Task: estimate the DFT (r2SCAN) result for Be₂Ni₂Mn [No. 123].
Answer: formation energy -0.34 eV atom⁻¹

Task: estimate the DFT (r2SCAN) result for AlMnF₅ [No. 63].
Answer: formation energy -3.44 eV atom⁻¹

Q: What does DFT (r2SCAN) give for Pt₃Ce [No. 221]?
A: The density is 16.90 g/cm^3, the formation energy with respect to competing phases is -34 meV per atom, the cohesive energy is 6.26 eV atom⁻¹ and the N(EF) is 0.51 per eV per atom.

Task: estimate the DFT (r2SCAN) result for Mo₃Se₂S₄ [No. 63].
Answer: energy liberated on incorporation of O₂ 4.11 eV per molecule and first-step O₂ uptake by mass 7.7 %